First-principles data

We ran r2SCAN meta-GGA on Re on the Nb site in B-Nb₂O₅ (space group C2/c) (1 in 8) and found that its lattice constant a is 12.84 Å, its lattice constant b is 4.882 Å, its lattice constant c is 5.527 Å, its mean distance from the doped site to its 6 nearest neighbours is 1.969 Å and its change in volume per atom is -0.484 %.
When the (001) surface of Ti6C2O (space group P42/mnm) (13.7 Å film) is calculated with DFT (PBEsol), the surface energy is 3.35 J/m2.